Computed values

| Crystal | Space group | Method | Result |
|---|---|---|---|
| YSnN2 | R-3m | r²SCAN | density of states within about 0.2 eV of the Fermi energy 0.755 states/eV per atom; mean Fermi speed 2.766 10⁵ m/s |
| V2WGe2Si4 | C222, no. 21 | r²SCAN | heat of formation -0.24 eV/atom |